First-principles data

According to r2SCAN ΔSCF on r2SCAN+rVV10 geometries, a surface Ir atom (bonded to O and 9 Ir, and to O of the adsorbate; 1.2 Å below the adsorbate-free surface's top heavy atom; one of 4 alike) beside reacted O3 (split into O2 (on Ir) and O (on Ir)) on Ir(111)-(2×2) with 0.25 ML of O in fcc sites (coverage 0.98 per nm²) (remark: other products may be lower) has an EB(Ir 4f7/2) (EF = 0, calibrated to one experimental line) of 61.00 eV, an iridium 4f7/2 core-electron binding energy shift (ΔCEBE) from the same level in the substrate of 0.20 eV, an initial-state Ir 4f7/2 chemical shift referenced to the substrate signal of 0.15 eV and an Ir 4f7/2 final-state shift vs. the substrate line of 0.05 eV.